crystal	space group	system	functional	percentage ratio of third-order to harmonic forces under classical thermal sampling	Γ_4ph as a percentage of Γ_total for heat-carrying phonons	coherence contribution to lattice thermal conductivity in percent
scandium indium hafnium selenide (Sc3In3HfSe8)	R-3m	300 K	r²SCAN+rVV10	20	23	23